Calculated properties

formula & symmetry & case & functional & remark & result \\
\hline
CaSi2 & R-3m, #166 & off-center Ca on the Si site, 6c Si position, closest atom Si at 2.38 Å & RPBE + defect scattering theory & not checked against measurements; a host atom left its site as it relaxed & residual resistivity in the dilute limit (averaged over directions) 99.0 μΩ cm per at.% \\
Ru2Al3 & I4/mmm, #139 & cobalt substituting for aluminum, Al site with multiplicity 2 and Wyckoff letter a & PBEsol + defect scattering theory & not checked against measurements; it's magnetic in only some functionals & residual resistivity in the dilute limit (averaged over directions) 62.9 μΩ cm per at.% \\
TiSi2 & Fddd, #70 & gallium substituting for titanium, a shortest, b intermediate, c longest & r2SCAN + defect scattering theory & not checked against measurements & residual resistivity in the dilute limit (averaged over directions) 33.1 μΩ cm per at.%; residual resistivity in the dilute limit (along a) 34.0 μΩ cm per at.%; residual resistivity in the dilute limit (along b) 31.4 μΩ cm per at.%; residual resistivity in the dilute limit (along c) 33.8 μΩ cm per at.% \\
NiSi & Pnma, #62 & phosphorus substituting for silicon & PBEsol + defect scattering theory & not checked against measurements & residual resistivity in the dilute limit (averaged over directions) 2.40 μΩ cm per at.% \\
Al2Sc & Fd-3m & interstitial Sc, having pushed one Al off its site & LAK + defect scattering theory & not checked against measurements; less reliable, as a host atom has left its site & residual resistivity in the dilute limit 46.2 μΩ cm per at.% \\
Re2Al & I4/mmm, #139 & off-center C on the Re site & PBEsol + defect scattering theory & not checked against measurements & residual resistivity in the dilute limit (averaged over directions) 39.2 μΩ cm per at.% \\
Mo & Im-3m, #229 & bismuth on a lattice site & RPBE + defect scattering theory & - & residual resistivity in the dilute limit 7.27 μΩ cm per at.% \\
RuAl & Pm-3m, #221 & boron substituting for aluminum & PBEsol + defect scattering theory & not checked against measurements & residual resistivity in the dilute limit 3.63 μΩ cm per at.% \\
Al3Ti & I4/mmm, #139 & aluminum vacancy, Al 4d site, D0_22 structure & RPBE + defect scattering theory & not checked against measurements & residual resistivity in the dilute limit (averaged over directions) 19.3 μΩ cm per at.% \\
Al3Sc & Pm-3m, #221 & silver substituting for aluminum & r2SCAN + defect scattering theory & not checked against measurements & residual resistivity in the dilute limit 5.89 μΩ cm per at.% \\
CoSi & P2_13, #198 & hafnium substituting for cobalt & RPBE + defect scattering theory & not checked against measurements; only the initial slope, as a whole at.% may add far less; may not be converged with the cell's size & residual resistivity in the dilute limit 2700 μΩ cm per at.% \\
Ni2Si & Pnma, #62 & germanium substituting for nickel, 4c nickel site, first neighbor a silicon atom 2.32 Å away & PBEsol + defect scattering theory & not checked against measurements & residual resistivity in the dilute limit (averaged over directions) 20.6 μΩ cm per at.% \\